formula; space group; system; functional; remark; result
rhombohedral MoS2; -; point defect Re(Mo), with chemical potentials relative to the elements of 0 eV for Re and 0 eV for Mo; r2SCAN+rVV10 with HSE06 band edges; not checked against measurements; "energy of formation for net charge +1 with the electron chemical potential at the VBM 0.94 eV; energy of formation for net charge 0 with the electron chemical potential at the VBM 2.13 eV; defect formation enthalpy with the Fermi energy at midgap 1.65 eV"
ordered In0.75Al0.25As; P-43m; point defect Cr(In), an ordered alloy, in the growth that favours it most, with chemical potentials relative to the elements of -0.08 eV for Cr and 0 eV for In; r2SCAN+rVV10 with HSE06 band edges; not checked against measurements; "energy of formation for net charge +1 with the electron chemical potential at the VBM 1.09 eV; energy of formation for net charge 0 with the electron chemical potential at the VBM 1.38 eV; energy of formation for net charge -1 with the electron chemical potential at the VBM 2.16 eV; energy of formation for net charge -2 with the electron chemical potential at the VBM 3.80 eV; defect formation enthalpy with the Fermi energy at midgap 1.38 eV"
ZrO2; Pca21; interstitial Pt, in the growth that favours it most, with chemical potentials relative to the elements of 0 eV for Pt; r2SCAN with HSE06 band edges; "a lower state may be missing; an unsure finite-size correction; not checked against measurements"; energy of formation for net charge +4 with the electron chemical potential at the VBM -3.00 eV
Ga1 In1 O4 Zn1; R3m; point defect Fe(Ga), in the growth that favours it most, with chemical potentials relative to the elements of -2.59 eV for Fe and -3.76 eV for Ga; r2SCAN with HSE06 band edges; not checked against measurements; "energy of formation for net charge +1 with the electron chemical potential at the VBM -1.30 eV; energy of formation for net charge 0 with the electron chemical potential at the VBM 0.06 eV; defect formation enthalpy with the Fermi energy at midgap 0.06 eV"
ceria (CeO2); Fm-3m; F on O's site, with chemical potentials relative to the elements of 0 eV for F and 0 eV for O; r2SCAN with HSE06 band edges + a polaron self-interaction correction; not checked against measurements; energy of formation for net charge 0 with the electron chemical potential at the VBM -0.81 eV
GaAl7N8; Cm; W on Al's site, an ordered alloy, on the 4b site with 4 N neighbours at a mean 1.89 Å, in the growth that favours it most, with chemical potentials relative to the elements of 0 eV for W and -2.23 eV for Al; r2SCAN with HSE06 band edges; not checked against measurements; "energy of formation for net charge +2 with the electron chemical potential at the VBM -1.94 eV; energy of formation for net charge +1 with the electron chemical potential at the VBM 0.36 eV; energy of formation for net charge 0 with the electron chemical potential at the VBM 4.36 eV; energy of formation for net charge -1 with the electron chemical potential at the VBM 9.27 eV; energy of formation for net charge -2 with the electron chemical potential at the VBM 14.28 eV; defect formation enthalpy with the Fermi energy at midgap 2.97 eV"
2H-MoSe2; -; point defect Ge(Se), in the growth that favours it most, with chemical potentials relative to the elements of 0 eV for Ge and -0.86 eV for Se; r2SCAN+rVV10 with HSE06 band edges; "the defect may not keep this charge in a larger cell; not checked against measurements"; energy of formation for net charge +1 with the electron chemical potential at the VBM 2.66 eV
ordered Hf0.5Zr0.5O2; P2_1; point defect S(O), an ordered alloy, on the 2a site with 2 Zr + 1 Hf + 1 O neighbours at a mean 2.21 Å, with the pure elements as reservoirs; HSE06; not checked against measurements; energy of formation for net charge -2 with the electron chemical potential at the VBM 15.75 eV